First-principles data

| Formula | Space group | Case | Theory | Total spin population on the Al atoms [electrons] | Total spin population on the C atoms [electrons] | Total spin population on the O atoms [electrons] |
|---|---|---|---|---|---|---|
| alpha-Al2O3 | R-3c | C on Al's site next to a vacancy of Al, charge +3, spin 5/2, about C1 symmetry | r2SCAN on HSE06 geometries | -0.09 | 0.00 | 5.09 |